DFT results

Within rev-vdW-DF2, orthorhombic Cu3AgMo2Te8 (F222, No. 22) is found to have an energy of mixing from Cu2MoTe4 and Ag2MoTe4 in the P-42m structure of 1.111 meV/atom.